According to r²SCAN, magnesium-site yttrium (Y_{Mg}) in normal spinel Al₂MgO₄ has a nearest-neighbour Y–O distance, charge state +1 of 2.07 Å, an off-centre displacement of the Y atom at charge +1 of 0.01 Å, a nearest-neighbour Y–O distance, charge state 0 of 2.10 Å and an off-centre displacement of the Y atom at charge 0 of 0.04 Å.